{"formula": "NiRh2Pt6", "sg": "C2/m", "xc": "r²SCAN", "partial DOS of Ni 3d states at EF per eV and Ni atom": 0.64, "partial DOS of Rh 4d states at EF per eV and Rh atom": 1.46, "partial DOS of Pt 5d states at EF per eV and Pt atom": 0.93}